Ni$_{2}$Si$_{0.5}$Fe$_{0.5}$O$_{4}$ (space group Fd-3m, cubic), random alloy / r2SCAN+U / avg. NN spacing (Si–O) 1.66 angstrom / avg. NN spacing (Fe–O) 1.90 angstrom
Mo$_{0.125}$Sc$_{0.875}$N (space group Fm-3m, cubic), random alloy / DFT (r2SCAN) / avg. NN spacing (Sc–N) 2.23 angstrom / avg. NN spacing (Mo–N) 2.22 angstrom
Ru$_{0.75}$V$_{0.25}$O$_{2}$ (space group P4$_{2}$/mnm, tetragonal), random alloy / r2SCAN+U / avg. NN spacing (V–O) 1.94 angstrom / avg. NN spacing (Ru–O) 1.97 angstrom
Mn$_{0.125}$In$_{0.875}$N (space group P6$_{3}$mc, hexagonal), random alloy / DFT (r2SCAN) / avg. NN spacing (In–N) 2.16 angstrom / avg. NN spacing (Mn–N) 1.99 angstrom
LuTa$_{0.25}$Nb$_{0.75}$O$_{4}$ (space group C2/c, monoclinic), random alloy / DFT (r2SCAN) / avg. NN spacing (Nb–O) 1.89 angstrom / avg. NN spacing (Ta–O) 1.90 angstrom
Pb0.633Cr0.367Te (space group Fm-3m), random alloy / r2SCAN+rVV10 / avg. NN spacing (Pb–Te) 3.22 angstrom / avg. NN spacing (Cr–Te) 2.96 angstrom
Sc$_{0.35}$Y$_{0.65}$VO$_{4}$ (space group I4$_{1}$/a, tetragonal), random alloy / DFT (r2SCAN) / avg. NN spacing (Y–O) 2.35 angstrom / avg. NN spacing (Sc–O) 2.26 angstrom
Y$_{2}$Mo$_{0.5}$Mn$_{1.5}$O$_{7}$ (space group Fd-3m, cubic), random alloy / r2SCAN+U / avg. NN spacing (Mo–O) 1.96 angstrom / avg. NN spacing (Mn–O) 1.95 angstrom